DFT results

Mn₂ZrC₂ (P3̄m1, #164) was studied in r²SCAN, where its number of electrons in occupied 4d states per Zr atom equals 3.0, its occupied Zr 4d band centre relative to EF equals -3.43 eV, its number of electrons in occupied 3d states per Mn atom equals 5.7, its occupied Mn 3d band centre relative to EF equals -2.71 eV, its number of electrons in occupied 2p states per C atom equals 3.4 and its occupied C 2p band centre relative to EF equals -4.54 eV.
CsGdMnSe3 (Cmcm) was studied in r²SCAN, where its asymptotic Curie temperature equals -151 K.
TcPb₂Br₈ (C2/m, #12) was studied in r2SCAN+rVV10, where its hole effective mass mh* at 2° from the (001) normal equals 0.93 m0, its hole eff. mass (2° from a) equals 11 m0 and its effective hole mass parallel to b equals 13 m0.
Within r²SCAN, SnInHf₄B₂ (P6̄m2, #187) is found to have a plasma frequency ωp of 4.14 eV, an RMS Fermi velocity of 5.59 ×10⁵ m/s, a ρλ of 17.1 ×10⁻¹⁶ Ω m², a minimum plasma frequency of 1.53 eV, a plasma frequency along the direction where it is highest of 4.95 eV and a ρ × λ (best axis) of 12.2 ×10⁻¹⁶ Ω m².